Computed values

When electron-impact ion-pair formation from gas-phase Mo(CO)4(NH3) producing Mo(CO)3(NH3)⁻ and CO⁺ is calculated with B2GP-PLYP-D3(BJ)//ωB97X-D3(BJ) (remark: not checked against measurements), the thermochemical onset at 0 K is 14.81 eV.

We ran harmonic transition-state theory on r2SCAN+rVV10//rev-vdW-DF2 on Al(CH3)F* → AlF* + CH3* on Al/Ni-terminated NiAl(110) (remark: the same calculation in rev-vdW-DF2 missed its lab check on barriers) and found that its log10 of the rate constant of the forward reaction in s⁻¹ at 200 °C is 2.7, its log10 of the rate constant of the forward reaction in s⁻¹ at 300 °C is 4.3, its log10 of the rate constant of the forward reaction in s⁻¹ at 400 °C is 5.5 and its lg(k_rev/s⁻¹) at 300 °C, site-normalised, unit coverages is 10.5.

We ran r2SCAN+rVV10 on BCl3 on an otherwise clean Ir(111) surface (0.98 intact molecules per nm²) (remark: this method missed its lab check; at best metastable, as a reacted form is lower in r2SCAN+rVV10) and found that its adsorption energy E_ads (negative = exothermic) is -1.37 eV.

When the reaction Mo(CH2CHCH2)Cp(CO)* → MoCp(CO)* + CH2CHCH2* on Mo(111) is calculated with r2SCAN+rVV10//rev-vdW-DF2 (remark: the same calculation in rev-vdW-DF2 missed its lab check; further bonds break past the saddle), the forward activation barrier from the adsorbed reactant is 0.49 eV.

When TMSDMA on the clean Ru(0001) surface (0.99 intact molecules per nm²) is calculated with rev-vdW-DF2 (remark: the same calculation in r2SCAN+rVV10 missed its lab check), the adsorption energy E_ads (negative = exothermic) is -1.15 eV.

We ran harmonic transition-state theory on optB88-vdW//rev-vdW-DF2 on the reaction O2* → 2 O* on Si-terminated tetragonal MoSi2(112) precovered with 7.3 O per nm² (1.24 nm² cell) (remark: the same calculation in rev-vdW-DF2 missed its lab check on clean surfaces' barriers; the surface itself rearranges; the layer rearranges into a lower form than its reference; the layer has a lower arrangement that the search missed; counts from the reactant's rearranged layer; the top may be too high, as its layer is in a higher form than the reactant's; may include a further rebuilding of the surface) and found that its lg(k_rev/s⁻¹) at 300 °C, site-normalised, unit coverages is -40.3.

When an isolated neutral Cr–Tc atom pair (collision treated classically, repulsive wall only, lowest state found, as a function of relative translational energy) is calculated with scalar-relativistic CCSD(T) (remark: not checked against measurements; less sure, as one determinant describes the pair poorly), the diffusion cross-section Q⁽¹⁾ at E = 100 eV is 3.52 Å², the diffusion cross-section Q⁽¹⁾ at E = 300 eV is 2.32 Å², the diffusion cross-section Q⁽¹⁾ at E = 1000 eV is 1.35 Å² and the diffusion cross-section Q⁽¹⁾ at E = 3000 eV is 0.701 Å².

When the reaction ScH2(NH2)(g) → ScH(NH2)(g) + H(g) is calculated with B2GP-PLYP-D3(BJ)//ωB97X-D3(BJ) (remark: not checked against measurements), the bond dissociation energy (BDE) at 0 K is 3.07 eV.